Simulation summary

At the r2SCAN+rVV10 level, Y$_{2}$TeSe$_{2}$ [Immm] shows an E$_{hull}$ of 14 meV/atom, a crystal binding energy relative to isolated atoms of 5.33 eV atom⁻¹, a crystal density of 4.86 g/cm^3 and a ΔH$_{f}$ (incl. SOC) of -2.004 eV atom⁻¹.
At the r2SCAN level, titanium niobium nitride (TiNb$_{3}$N$_{4}$) [Pm$\bar{3}$m] shows a ΔH$_{f}$ of -1.31 eV atom⁻¹.